First-principles data

LiBaB₉O₁₅ (space group R3c) by r²SCAN => density 2.68 g/cm^3
vanadium tungsten phosphide VW₃P₈ (space group Cm) by r²SCAN => formation energy per atom -0.5 eV/atom